Simulation summary

orthorhombic Nb₂NdO₆F in Imma, no. 74; HSE06, on r2SCAN's cells (remark: 4f levels left out); pressure coefficient of the HSE06 band gap 19.9 meV per GPa; volume deformation potential a_V of the HSE06 bandgap -2.80 eV
monoclinic NbNdCa₂O₆ in Pc, no. 7; HSE06, on r2SCAN's cells (remark: 4f levels left out); pressure coefficient of the HSE06 band gap 10.6 meV per GPa; HSE06 hydrostatic gap deformation potential ∂E_g/∂ln V -1.48 eV